Formula; Space group; Case; Functional; Remark; Total magnetic moment per cell [Bohr magnetons]; Largest local spin magnetic moment μ_spin [Bohr magnetons]
rhombohedral potassium lithium tantalum oxide (KLiTa2O6); R3, #146; neutral oxygen vacancy (VO) (4-fold site), 30-atom cell; r²SCAN+D3(BJ)-ATM; doubtful: the moment doesn't fit the electron count, so bands are partly filled on this k-mesh; 1.049; 0.058